Relaxed structures from a DFT study of the recoil ejection of Mo from the surface of initially bare Mo(100), then modified (added S: 1.3 per nm²)

They can include metastable forms, forms that only their symmetry keeps from distorting, and reference structures, such as a clean host or a free molecule. Many lattices were held, and may come from another functional. Learned potentials proposed many of the starting structures, and made any amorphous part.

A slab (56 Mo and 1 S atoms, net moment 8.6 μB), relaxed in r2SCAN with the first 16 atoms held:
57
Lattice="8.8926 0 0 0 8.8926 0 0 0 24.5" pbc="T T F"
Mo 2.223 0 2
Mo 6.67 0 2
Mo 0 2.223 2
Mo 4.446 2.223 2
Mo 2.223 4.446 2
Mo 6.67 4.446 2
Mo 0 6.67 2
Mo 4.446 6.67 2
Mo 0 0 3.572
Mo 4.446 0 3.572
Mo 2.223 2.223 3.572
Mo 6.67 2.223 3.572
Mo 0 4.446 3.572
Mo 4.446 4.446 3.572
Mo 2.223 6.67 3.572
Mo 6.67 6.67 3.572
Mo 0.001 2.224 5.107
Mo 4.444 2.224 5.104
Mo 2.224 4.445 5.107
Mo 6.67 4.447 5.107
Mo 4.442 6.672 5.098
Mo 8.891 6.67 5.107
Mo 2.226 8.888 5.098
Mo 6.67 8.891 5.104
Mo 4.446 -0.001 6.721
Mo 2.223 2.222 6.704
Mo 6.672 2.226 6.69
Mo 4.444 4.448 6.711
Mo 0.005 4.451 6.702
Mo 2.221 6.668 6.728
Mo 6.668 6.669 6.704
Mo 0.002 8.89 6.711
Mo 0.017 2.22 8.246
Mo 4.444 2.216 8.241
Mo 2.223 4.457 8.244
Mo 6.667 4.463 8.246
Mo 0.011 6.669 8.244
Mo 4.43 6.669 8.206
Mo 2.223 8.877 8.206
Mo 6.662 8.89 8.241
Mo 2.232 2.181 9.84
Mo 6.671 2.225 9.755
Mo 6.628 6.678 9.84
Mo 0.03 4.476 9.85
Mo 4.421 4.458 9.868
Mo 2.243 6.689 9.93
Mo 0.012 8.867 9.868
Mo 4.425 8.871 9.908
Mo 4.439 6.668 11.213
Mo 2.222 8.885 11.213
Mo 6.815 0.155 11.294
Mo 4.602 2.369 11.294
Mo 8.751 2.358 11.287
Mo 2.264 4.143 11.262
Mo 6.805 4.304 11.287
Mo 8.589 6.711 11.262
S 6.654 2.208 12.713
